AuBrF (I-42d, no. 122); rev-vdW-DF2; density: 7.30 g/cm3; energy relative to the most stable decomposition products: 28 meV atom⁻¹
RuIr (P-6m2); r2SCAN; density: 17.58 g/cm3; energy relative to the most stable decomposition products: 18 meV atom⁻¹; atomization energy per atom: 6.74 eV/atom; density of states at the Fermi level: 0.88 per eV per atom
ZnLi3H5 (I4/mcm, no. 140); r2SCAN; density: 1.86 g/cm3; atomization energy per atom: 2.22 eV/atom
Bi5Pd5Sc3Lu2 (I-4m2, no. 119); r²SCAN+rVV10; density: 9.99 g/cm3; energy relative to the most stable decomposition products: 3 meV atom⁻¹; atomization energy per atom: 4.71 eV/atom
V2MnO7 (R-3, no. 148); r²SCAN+U; density: 2.95 g/cm3; energy relative to the most stable decomposition products: 3 meV atom⁻¹
HgTa2As (P4/nmm, no. 129); r²SCAN+rVV10; density: 13.56 g/cm3; energy relative to the most stable decomposition products: 82 meV atom⁻¹; atomization energy per atom: 5.41 eV/atom; density of states at the Fermi level: 0.29 per eV per atom
Os2CaSi2 (I4/mmm, no. 139); r2SCAN; density: 9.34 g/cm3; energy relative to the most stable decomposition products: -69 meV atom⁻¹; atomization energy per atom: 6.09 eV/atom; density of states at the Fermi level: 0.41 per eV per atom
CuNiMn2 (Fm-3m, no. 225); r2SCAN; density: 7.54 g/cm3; atomization energy per atom: 3.88 eV/atom; density of states at the Fermi level: 0.504 per eV per atom
Rh2CaAs2 (P3_221, no. 154); PBEsol; density: 6.83 g/cm3; density of states at the Fermi level: 0.046 per eV per atom
AuTlS (Cmcm, no. 63); r²SCAN+rVV10; density: 9.22 g/cm3; energy relative to the most stable decomposition products: 44 meV atom⁻¹; atomization energy per atom: 3.35 eV/atom
HfCdCu2Te4 (P-42m, no. 111); r2SCAN; density: 6.39 g/cm3; energy relative to the most stable decomposition products: 33 meV atom⁻¹; atomization energy per atom: 3.56 eV/atom
RhPb (Pm-3m); r2SCAN; density: 13.76 g/cm3; atomization energy per atom: 4.04 eV/atom; density of states at the Fermi level: 1.06 per eV per atom